Relaxed structures from a DFT study of a Ga vacancy near the interface of pseudomorphic Al0.5Ga0.5N on GaN(0001)

They can include metastable forms and reference structures, such as a clean host or a free molecule. Learned potentials proposed many of the starting structures, and made any amorphous part.

A periodic cell (Al80Ga239N320, charge -3), relaxed in HSE06:
639
Lattice="12.7344 11.0283 0 -12.7344 11.0283 0 0 0 25.6158" pbc="T T T"
N 0.001 1.839 0.719
N -4.778 4.594 0.682
N -1.591 4.597 0.722
N 1.589 4.594 0.669
N 4.777 4.597 0.709
N -6.37 7.351 0.681
N -3.183 7.354 0.725
N -0.004 7.353 0.674
N 3.185 7.354 0.714
N 6.364 7.352 0.669
N -11.141 10.111 0.722
N -7.962 10.107 0.675
N -4.774 10.111 0.722
N -1.595 10.109 0.68
N 1.592 10.111 0.722
N 4.773 10.109 0.675
N 7.961 10.111 0.722
N 11.14 10.109 0.68
N -9.554 12.865 0.669
N -6.366 12.868 0.713
N -3.186 12.865 0.675
N 0.001 12.867 0.726
N 3.181 12.865 0.682
N 6.368 12.867 0.727
N 9.548 12.865 0.681
N -4.778 15.623 0.669
N -1.591 15.625 0.722
N 1.589 15.622 0.682
N 4.777 15.624 0.728
N -3.181 18.383 0.719
N -0.003 18.38 0.681
N 3.185 18.382 0.726
Ga -3.187 3.673 1.341
Ga 3.18 3.675 1.335
Ga -4.78 6.431 1.341
Ga 1.587 6.43 1.333
Ga 4.78 6.434 1.348
Ga -6.374 9.19 1.34
Ga -0.006 9.187 1.34
Ga 6.361 9.185 1.338
Ga -7.965 11.947 1.333
Ga -1.601 11.946 1.342
Ga 4.77 11.94 1.342
Ga 11.14 11.946 1.342
Ga -6.365 14.709 1.348
Ga -3.193 14.702 1.338
Ga 3.177 14.7 1.342
Ga -4.783 17.458 1.334
Ga 1.585 17.459 1.341
Ga -0.005 20.217 1.341
Ga 0.008 3.68 1.351
Ga -1.585 6.436 1.353
Ga -9.546 9.196 1.353
Ga -3.18 9.195 1.355
Ga 3.188 9.191 1.351
Ga 9.555 9.193 1.354
Ga 1.595 11.948 1.355
Ga 7.965 11.948 1.355
Ga -11.136 11.953 1.351
Ga -4.773 11.953 1.351
Ga 0.001 14.707 1.355
Ga 6.372 14.706 1.355
Ga -1.59 17.465 1.353
Ga 4.78 17.465 1.355
N -3.185 3.675 3.297
N 0.001 3.677 3.296
N 3.181 3.676 3.279
N -4.778 6.432 3.297
N -1.591 6.434 3.303
N 1.587 6.434 3.279
N 4.776 6.435 3.287
N -9.55 9.192 3.303
N -6.37 9.189 3.295
N -3.184 9.192 3.304
N -0.004 9.19 3.295
N 3.184 9.193 3.296
N 6.364 9.191 3.288
N 9.553 9.192 3.303
N -11.142 11.949 3.296
N -7.962 11.944 3.279
N -4.774 11.949 3.296
N -1.597 11.947 3.297
N 1.591 11.948 3.306
N 4.773 11.944 3.298
N 7.961 11.948 3.306
N 11.143 11.947 3.297
N -6.367 14.706 3.287
N -3.186 14.703 3.288
N 0 14.706 3.305
N 3.181 14.702 3.299
N 6.368 14.704 3.307
N -4.776 17.462 3.28
N -1.591 17.463 3.303
N 1.589 17.46 3.297
N 4.776 17.462 3.306
N -0.002 20.218 3.296
Ga 0.005 1.842 3.945
Ga -4.773 4.595 3.943
Ga -1.586 4.594 3.943
Ga 1.598 4.598 3.943
Ga 3.184 7.346 3.94
Ga 6.365 7.347 3.943
Ga -6.367 7.356 3.943
Ga -3.183 7.352 3.94
Ga 0.006 7.35 3.944
Ga -11.143 10.115 3.943
Ga -7.959 10.118 3.944
Ga -4.779 10.115 3.943
Ga -1.592 10.111 3.945
Ga 1.593 10.104 3.943
Ga 4.775 10.101 3.948
Ga 7.954 10.104 3.943
Ga 11.143 10.111 3.945
Ga -9.547 12.873 3.942
Ga -6.373 12.871 3.94
Ga -3.191 12.871 3.948
Ga -0.005 12.865 3.941
Ga 3.183 12.863 3.944
Ga 6.366 12.862 3.941
Ga 9.554 12.866 3.945
Ga -4.782 15.626 3.943
Ga -1.601 15.622 3.942
Ga 1.589 15.623 3.943
Ga 4.774 15.622 3.94
Ga -3.191 18.378 3.941
Ga -0.003 18.382 3.943
Ga 3.181 18.383 3.94
Ga 4.774 4.595 3.955
N 0.005 1.841 5.896
N -4.777 4.594 5.897
N -1.592 4.595 5.893
N 1.586 4.606 5.872
N 4.774 4.596 5.877
N -6.368 7.35 5.897
N -3.187 7.351 5.894
N -0.006 7.356 5.893
N 3.171 7.353 5.87
N 6.377 7.354 5.872
N -11.143 10.109 5.893
N -7.96 10.104 5.893
N -4.778 10.109 5.893
N -1.595 10.112 5.897
N 1.59 10.11 5.894
N 4.774 10.104 5.898
N 7.958 10.11 5.894
N 11.145 10.112 5.897
N -9.546 12.858 5.871
N -6.374 12.857 5.87
N -3.191 12.87 5.897
N -0.004 12.867 5.895
N 3.183 12.864 5.898
N 6.366 12.864 5.896
N 9.553 12.867 5.897
N -4.771 15.634 5.872
N -1.594 15.623 5.893
N 1.592 15.622 5.897
N 4.774 15.621 5.895
N -3.18 18.384 5.892
N 0.001 18.38 5.896
N 3.182 18.378 5.895
Ga -3.177 3.677 6.535
Ga 0.021 3.685 6.549
Ga -4.775 6.433 6.533
Ga -1.588 6.432 6.534
Ga 1.602 6.428 6.535
Ga -9.551 9.195 6.534
Ga -6.369 9.196 6.534
Ga -3.189 9.193 6.534
Ga 0 9.19 6.535
Ga 3.184 9.167 6.549
Ga 6.364 9.168 6.549
Ga 9.549 9.189 6.535
Ga 1.586 11.942 6.535
Ga 4.775 11.934 6.537
Ga 7.961 11.942 6.535
Ga -11.125 11.962 6.549
Ga -7.96 11.961 6.535
Ga -4.796 11.962 6.549
Ga -1.604 11.953 6.537
Ga 11.153 11.953 6.537
Ga -3.207 14.714 6.549
Ga -0.009 14.705 6.534
Ga 3.182 14.7 6.533
Ga 6.367 14.7 6.533
Ga -4.787 17.457 6.535
Ga -1.598 17.46 6.534
Ga 1.59 17.462 6.533
Ga 4.774 17.461 6.532
Ga 0.003 20.222 6.534
Ga 3.198 3.686 6.59
Ga 4.774 6.417 6.59
Ga -6.384 14.713 6.59
N 3.017 3.581 8.427
N 4.774 6.628 8.428
N -6.202 14.608 8.428
N -3.198 3.681 8.489
N -0.043 3.684 8.497
N -4.78 6.43 8.49
N -1.599 6.436 8.492
N 1.578 6.442 8.485
N -9.55 9.179 8.492
N -6.371 9.179 8.49
N -3.184 9.177 8.491
N -0.011 9.195 8.49
N 3.152 9.225 8.497
N 6.395 9.226 8.495
N 9.559 9.195 8.493
N -11.156 11.906 8.497
N -7.96 11.932 8.484
N -4.765 11.905 8.496
N -1.596 11.949 8.491
N 4.774 11.949 8.491
N 11.144 11.949 8.491
N 1.58 11.961 8.492
N 7.967 11.961 8.492
N -3.144 14.712 8.494
N 0.011 14.709 8.491
N 3.186 14.703 8.489
N 6.362 14.703 8.491
N -4.764 17.47 8.485
N -1.588 17.464 8.492
N 1.594 17.458 8.49
N 4.774 17.455 8.491
N -0.003 20.206 8.489
Ga 0.02 1.849 9.113
Ga -4.78 4.594 9.121
Ga -1.599 4.596 9.125
Ga 1.636 4.584 9.108
Ga -3.183 7.348 9.124
Ga 0.01 7.348 9.119
Ga 3.213 7.322 9.11
Ga 6.335 7.324 9.108
Ga -6.369 7.352 9.121
Ga -11.146 10.101 9.125
Ga -7.959 10.122 9.119
Ga -4.777 10.101 9.125
Ga -1.598 10.112 9.119
Ga 1.582 10.116 9.124
Ga 4.775 10.086 9.11
Ga 7.964 10.116 9.124
Ga 11.148 10.112 9.12
Ga -9.54 12.911 9.108
Ga -6.38 12.909 9.11
Ga -3.206 12.878 9.11
Ga -0.012 12.872 9.122
Ga 3.182 12.86 9.119
Ga 6.365 12.859 9.122
Ga 9.56 12.873 9.12
Ga -4.819 15.612 9.108
Ga -1.59 15.624 9.125
Ga 1.596 15.622 9.121
Ga 4.773 15.619 9.124
Ga -3.197 18.375 9.122
Ga -0.003 18.377 9.122
Ga 3.183 18.379 9.124
N -0.005 1.835 11.085
N -4.779 4.596 11.082
N -1.606 4.596 11.091
N 1.576 4.599 11.082
N -6.368 7.349 11.082
N -3.19 7.347 11.088
N -0.004 7.356 11.083
N 3.169 7.363 11.088
N 6.377 7.365 11.083
N -11.149 10.097 11.091
N -7.959 10.104 11.083
N -4.778 10.097 11.091
N -1.594 10.111 11.082
N 1.58 10.117 11.09
N 4.776 10.113 11.079
N 7.962 10.116 11.09
N 11.146 10.111 11.082
N -9.556 12.852 11.082
N -6.367 12.85 11.088
N -3.183 12.867 11.079
N -0.006 12.868 11.087
N 3.184 12.868 11.081
N 6.363 12.866 11.086
N 9.553 12.871 11.082
N -4.761 15.628 11.083
N -1.587 15.624 11.091
N 1.596 15.624 11.082
N 4.771 15.62 11.087
N -3.184 18.382 11.088
N 0.002 18.378 11.083
N 3.181 18.375 11.088
N 4.769 4.593 11.399
Ga -3.187 3.676 11.72
Ga 0.007 3.681 11.7
Ga 3.196 3.684 11.685
Ga -4.779 6.431 11.719
Ga -1.587 6.434 11.707
Ga 1.6 6.425 11.71
Ga 4.775 6.412 11.673
Ga -9.549 9.194 11.707
Ga -6.373 9.191 11.717
Ga -3.184 9.19 11.708
Ga -0.004 9.187 11.716
Ga 3.182 9.183 11.699
Ga 6.364 9.181 11.71
Ga 9.551 9.19 11.706
Ga -1.603 11.949 11.714
Ga 1.588 11.949 11.708
Ga 4.771 11.938 11.714
Ga 7.963 11.949 11.708
Ga 11.145 11.949 11.714
Ga -11.135 11.951 11.699
Ga -7.963 11.96 11.71
Ga -4.784 11.951 11.7
Ga -6.388 14.716 11.673
Ga -3.196 14.707 11.71
Ga -0.001 14.707 11.709
Ga 3.18 14.7 11.719
Ga 6.367 14.703 11.709
Ga -4.792 17.453 11.709
Ga -1.597 17.462 11.707
Ga 1.587 17.46 11.719
Ga 4.776 17.462 11.709
Ga -0.004 20.215 11.719
N 3.11 3.634 13.72
N -3.221 3.66 13.693
N 0.016 3.692 13.668
N -4.808 6.414 13.692
N 1.556 6.418 13.694
N -1.565 6.451 13.669
N 4.804 6.5 13.694
N -9.521 9.203 13.669
N -6.399 9.168 13.693
N -3.152 9.203 13.669
N -0.033 9.175 13.692
N 3.207 9.222 13.666
N 6.341 9.187 13.692
N 9.582 9.21 13.668
N -7.991 11.924 13.694
N -1.621 11.929 13.691
N 4.744 11.935 13.69
N 11.109 11.929 13.691
N -11.121 11.953 13.668
N -4.738 11.953 13.667
N 1.62 11.971 13.668
N 7.989 11.971 13.668
N -6.296 14.697 13.694
N -3.201 14.685 13.692
N 0.035 14.723 13.669
N 3.154 14.688 13.692
N 6.395 14.723 13.668
N -4.803 17.446 13.695
N 1.562 17.443 13.693
N -1.56 17.479 13.669
N 4.805 17.477 13.668
N -0.034 20.197 13.693
Ga 4.775 4.596 14.149
Ga 0.004 1.841 14.273
Al -4.779 4.594 14.267
Ga -1.591 4.596 14.276
Al 1.588 4.589 14.263
Al 0.002 7.35 14.262
Al -6.37 7.352 14.267
Ga -3.181 7.352 14.279
Ga 3.187 7.357 14.273
Al 6.363 7.358 14.263
Ga -11.143 10.109 14.276
Al -7.961 10.112 14.263
Ga -4.773 10.11 14.275
Al -1.594 10.108 14.264
Ga 1.593 10.112 14.274
Al 4.773 10.108 14.26
Ga 7.96 10.113 14.275
Al 11.14 10.109 14.264
Al -9.559 12.867 14.263
Ga -6.362 12.868 14.273
Al -3.188 12.866 14.261
Ga -0.001 12.869 14.277
Al 3.181 12.865 14.265
Ga 6.368 12.867 14.277
Al 9.55 12.867 14.265
Al -4.774 15.618 14.264
Ga -1.59 15.624 14.276
Al 1.59 15.623 14.267
Ga 4.777 15.624 14.28
Ga -3.187 18.38 14.274
Al -0.004 18.379 14.266
Ga 3.185 18.382 14.279
N 0.026 1.854 16.241
N -4.811 4.576 16.168
N -1.568 4.612 16.243
N 1.548 4.581 16.171
N 4.803 4.613 16.2
N -6.401 7.331 16.167
N -0.039 7.337 16.166
N 6.344 7.342 16.171
N -3.158 7.368 16.243
N 3.203 7.376 16.245
N -11.116 10.121 16.242
N -7.992 10.084 16.166
N -4.747 10.122 16.242
N -1.626 10.091 16.166
N 1.617 10.13 16.241
N 4.742 10.094 16.165
N 7.99 10.13 16.242
N 11.111 10.092 16.166
N -9.585 12.836 16.171
N -3.216 12.847 16.165
N 3.15 12.849 16.166
N 9.518 12.849 16.167
N -6.338 12.872 16.246
N 0.028 12.884 16.242
N 6.395 12.884 16.242
N -4.797 15.61 16.171
N -1.559 15.641 16.242
N 1.561 15.605 16.168
N 4.803 15.64 16.243
N -3.15 18.401 16.241
N -0.031 18.361 16.167
N 3.212 18.394 16.243
Ga -3.193 3.672 16.804
Al 0.004 3.68 16.797
Ga 3.186 3.678 16.766
Ga -4.785 6.428 16.805
Al -1.588 6.436 16.798
Ga 1.582 6.429 16.797
Al 4.779 6.426 16.765
Al -9.546 9.193 16.799
Ga -6.377 9.185 16.802
Al -3.18 9.193 16.799
Ga -0.01 9.186 16.801
Al 3.187 9.193 16.796
Ga 6.358 9.186 16.8
Al 9.556 9.194 16.797
Al -11.138 11.95 16.797
Ga -7.968 11.941 16.798
Al -4.773 11.95 16.796
Ga -1.603 11.943 16.801
Ga 4.766 11.941 16.802
Ga 11.135 11.943 16.801
Al 1.595 11.951 16.799
Al 7.964 11.951 16.799
Al -6.372 14.713 16.765
Ga -3.193 14.7 16.8
Al 0.004 14.708 16.8
Ga 3.174 14.699 16.805
Al 6.371 14.707 16.801
Ga -4.783 17.458 16.799
Al -1.587 17.465 16.798
Ga 1.582 17.456 16.805
Al 4.78 17.464 16.801
Ga -0.01 20.213 16.802
N 0.03 3.695 18.696
N 3.151 3.658 18.749
N -1.56 6.453 18.697
N 4.809 6.454 18.679
N -9.518 9.208 18.697
N -3.15 9.209 18.697
N 3.217 9.214 18.696
N 9.585 9.211 18.696
N -11.112 11.965 18.696
N -4.739 11.965 18.696
N 1.626 11.969 18.697
N 7.992 11.969 18.697
N -6.334 14.725 18.679
N 0.035 14.725 18.698
N 6.4 14.725 18.699
N -1.557 17.481 18.697
N 4.809 17.48 18.699
N -3.218 3.658 18.767
N -4.808 6.415 18.768
N 1.557 6.417 18.765
N -6.399 9.17 18.766
N -0.033 9.173 18.765
N 6.335 9.176 18.765
N -7.991 11.926 18.765
N -1.623 11.929 18.766
N 4.743 11.932 18.767
N 11.108 11.929 18.766
N -3.213 14.685 18.766
N 3.152 14.687 18.768
N -4.805 17.445 18.765
N 1.56 17.443 18.768
N -0.033 20.199 18.767
Ga 0.007 1.843 19.329
Al -4.782 4.592 19.334
Ga -1.584 4.6 19.331
Al 1.589 4.591 19.319
Ga 4.782 4.6 19.31
Al -6.373 7.349 19.333
Al -0.005 7.349 19.329
Al 6.358 7.348 19.319
Ga -3.176 7.357 19.332
Ga 3.194 7.355 19.318
Ga -11.135 10.114 19.33
Al -7.965 10.107 19.329
Ga -4.768 10.115 19.33
Al -1.598 10.106 19.33
Ga 1.6 10.114 19.33
Al 4.769 10.107 19.329
Ga 7.966 10.114 19.33
Al 11.136 10.106 19.331
Al -9.557 12.867 19.319
Ga -6.36 12.875 19.318
Al -3.189 12.863 19.329
Ga 0.007 12.871 19.332
Al 3.177 12.863 19.333
Ga 6.375 12.871 19.333
Al 9.544 12.863 19.332
Al -4.784 15.619 19.319
Ga -1.585 15.628 19.33
Al 1.585 15.62 19.334
Ga 4.783 15.628 19.335
Ga -3.177 18.385 19.329
Al -0.007 18.377 19.332
Ga 3.191 18.386 19.333
N -4.812 4.575 21.227
N 1.556 4.575 21.216
N -6.403 7.331 21.227
N -0.037 7.333 21.223
N 6.331 7.333 21.216
N -7.995 10.087 21.224
N -1.628 10.09 21.224
N 4.74 10.091 21.223
N 11.107 10.089 21.225
N -9.587 12.846 21.216
N -3.218 12.846 21.223
N 3.148 12.847 21.227
N 9.515 12.847 21.226
N -4.811 15.603 21.216
N 1.557 15.603 21.227
N -0.035 18.36 21.226
N 0.029 1.855 21.293
N -1.563 4.613 21.294
N 4.805 4.613 21.28
N -3.155 7.37 21.295
N 3.214 7.371 21.285
N -11.113 10.126 21.294
N -4.746 10.126 21.294
N 1.621 10.128 21.293
N 7.99 10.128 21.294
N -6.337 12.884 21.285
N 0.03 12.885 21.295
N 6.397 12.885 21.296
N -1.561 15.642 21.294
N 4.805 15.641 21.298
N -3.153 18.399 21.293
N 3.214 18.397 21.296
Ga -3.194 3.67 21.864
Al 0.006 3.68 21.859
Ga 3.175 3.672 21.851
Ga -4.786 6.428 21.865
Al -1.587 6.437 21.863
Ga 1.583 6.427 21.854
Al 4.78 6.435 21.853
Al -9.546 9.194 21.864
Ga -6.378 9.185 21.862
Al -3.179 9.194 21.864
Ga -0.011 9.185 21.861
Al 3.188 9.192 21.859
Ga 6.356 9.183 21.858
Al 9.556 9.194 21.863
Ga -7.97 11.944 21.854
Ga -1.603 11.942 21.862
Ga 4.765 11.941 21.864
Ga 11.132 11.942 21.862
Al -11.137 11.951 21.859
Al -4.772 11.952 21.859
Al 1.596 11.95 21.865
Al 7.964 11.95 21.865
Al -6.364 14.708 21.853
Ga -3.196 14.699 21.858
Al 0.004 14.708 21.865
Ga 3.173 14.698 21.866
Al 6.372 14.707 21.867
Ga -4.788 17.455 21.854
Al -1.588 17.465 21.863
Ga 1.581 17.456 21.865
Al 4.78 17.465 21.867
Ga -0.011 20.213 21.863
N 4.81 6.455 23.747
N -6.332 14.725 23.747
N -3.218 3.657 23.822
N 0.034 3.697 23.753
N 3.149 3.657 23.809
N -4.81 6.414 23.823
N 1.557 6.414 23.812
N -1.558 6.454 23.757
N -9.517 9.21 23.757
N -6.401 9.17 23.82
N -3.149 9.211 23.758
N -0.035 9.172 23.819
N 3.218 9.212 23.753
N 6.333 9.172 23.815
N 9.586 9.212 23.757
N -7.994 11.928 23.812
N -1.626 11.928 23.82
N 4.741 11.929 23.821
N 11.108 11.928 23.82
N -11.108 11.967 23.753
N -4.74 11.968 23.753
N 1.627 11.969 23.759
N 7.994 11.969 23.759
N -3.218 14.685 23.815
N 0.035 14.725 23.759
N 3.149 14.685 23.824
N 6.402 14.725 23.762
N -4.81 17.443 23.812
N 1.557 17.442 23.823
N -1.556 17.482 23.757
N 4.81 17.482 23.761
N -0.035 20.199 23.82
Ga 0.006 1.842 24.388
Al -4.779 4.593 24.402
Ga -1.585 4.599 24.39
Al 1.589 4.593 24.392
Ga 4.78 4.599 24.381
Al 6.362 7.35 24.392
Al -6.371 7.351 24.401
Ga -3.178 7.356 24.393
Al -0.003 7.35 24.396
Ga 3.189 7.355 24.384
Ga -11.138 10.114 24.39
Al -7.963 10.109 24.396
Ga -4.771 10.114 24.39
Al -1.596 10.108 24.4
Ga 1.597 10.112 24.39
Al 4.771 10.106 24.397
Ga 7.963 10.112 24.39
Al 11.138 10.108 24.4
Al -9.555 12.866 24.392
Ga -6.363 12.872 24.384
Al -3.189 12.865 24.396
Ga 0.004 12.869 24.393
Al 3.179 12.864 24.402
Ga 6.372 12.869 24.394
Al 9.547 12.864 24.401
Al -4.781 15.622 24.392
Ga -1.588 15.627 24.39
Al 1.587 15.621 24.402
Ga 4.78 15.627 24.395
Ga -3.18 18.384 24.388
Al -0.005 18.379 24.401
Ga 3.188 18.385 24.393
